First-principles data

Within r2SCAN+rVV10, Sr4CuSbTe3 (space group P63/mmc) is found to have a shear modulus of 28 GPa and a Young's modulus of 68 GPa.